First-principles data

Calculations on NiAs-type IrSn with hybrid DFT (HSE06) (remark: doubtful: it includes the strain energy of another functional's geometry) yield a formation energy per atom of -0.3 eV atom⁻¹.

Calculations on Hf₂Zn₂Ga [Cmmm, no. 65] with r2SCAN+SOC yield a formation energy per atom of -0.3 eV atom⁻¹.

With DFT (r2SCAN), we obtain for Pd13Te3 [Fd-3m] a formation energy per atom of -0.2 eV atom⁻¹.

With hybrid DFT (HSE06), we obtain for Ba₂CN₂I₂ [C2/m, no. 12] a formation energy per atom of -1.4 eV atom⁻¹.

With DFT (r2SCAN), we obtain for Ti6Bi2P [P-62m] a formation energy per atom of -0.6 eV atom⁻¹.

Calculations on Cu3Ag3Sn2Sb2 [Pm] with DFT (r2SCAN) yield a formation energy per atom of 0.1 eV atom⁻¹.

With DFT-PBEsol, we obtain for W₂Si [P3̄1m, no. 162] a formation energy per atom of 0.6 eV atom⁻¹.

With PET-OMat-S (machine-learned potential), we obtain for SrNi2Sb2 [P4/nmm] a formation energy per atom of -0.5 eV atom⁻¹.